DFT results

r2SCAN meta-GGA gives IrAl(110)/α-quartz SiO₂(0001) CSL heterointerface (O-terminated SiO₂) with interstitial N (A = 1.27 nm² per solute, coincidence lattice of 10:6 surface meshes, azimuthal rotation 0°, SiO₂ strained by 1.4% and -0.6%) (remark: not checked against measurements; an idealized interface, with no sites tried inside the SiO2; the partner has distorted; the host has moments that may be an artifact) a most negative segregation energy from an interstitial site in bulk IrAl (negative if segregation is favoured) of -3.55 eV.